DFT results

We ran GGA-PBEsol on Cs3Au2I in P4/mmm (remark: without LO-TO splitting) and found that its highest optical phonon frequency at Γ is 81 1/cm.

We ran r2SCAN+D3(BJ) on WMo3Se8 in P-6m2 and found that its me* is 0.59 m₀.

When LaYO3 in Imma (-2% biaxial strain in the (100) plane) is calculated with HSE, the me* is 0.86 m₀.

We ran rigid-ion Morse (force field) on BaCu2O2 in I41/amd (+1% biaxial strain in the (001) plane) (remark: doubtful: it relaxed to a cell whose proportions differ from the given one's by over 8%) and found that its total energy per atom referenced to zero strain is 0.759 meV per atom and its avg. in-plane stress (+ = tension) is 0.736 GPa.